First-principles data

ScPtGa (space group P-62m)
functional: r2SCAN meta-GGA
volume: 17.2 Å³ per atom

CsTlPb2Cl6 (space group Amm2)
functional: r2SCAN+rVV10
electron density of states mass: 0.88 m_e
effective density of conduction states at 300 K: 2.1e+19 per cm³
distance to the next conduction band: 0.15 eV
hole mass: 0.37 m_e
hole density of states mass: 0.36 m_e
effective density of valence states at 300 K: 5.4e+18 per cm³

orthorhombic MgPd₂Si (space group Cmcm)
functional: r2SCAN meta-GGA
elastic constant (C44): 62.7 GPa
elastic constant (C55): 67.6 GPa
elastic constant (C66): 63.6 GPa

monoclinic Ca₃AuGa₃ (space group C2/m)
functional: r2SCAN meta-GGA
reflectance (450 nm): 48 %
reflectance (550 nm): 53 %
reflectance (633 nm): 57 %
reflectance (650 nm): 57 %

orthorhombic Sr₃In₉Al₂ (space group Immm)
functional: r2SCAN meta-GGA
nearest neighbours (In–Al): 2.87 Å
nearest neighbours (In–In): 2.90 Å
nearest neighbours (Sr–Al): 3.46 Å
nearest neighbours (Sr–In): 3.53 Å

monoclinic CaMg₃In₉ (space group C2/m)
functional: r2SCAN meta-GGA
states at the Fermi level: 0.39 per eV per atom

MgFe3(PO4)3 (space group P1)
functional: r2SCAN+U
distance to the next valence band of its spin: 0.33 eV

monoclinic C₄H₆MnN₆O₃ (space group P2₁/c)
functional: r2SCAN+rVV10 shifted to the HSE06 gap
onset of direct absorption at 1 per μm: 5.23 eV
theoretical onset above band gap: 0.37 eV
onset of direct absorption at 10 per μm: 5.45 eV
direct absorption at 589 nm: 0.00 per μm
efficiency of an ideal solar cell 0.5 μm thick by direct absorption: 0.0 %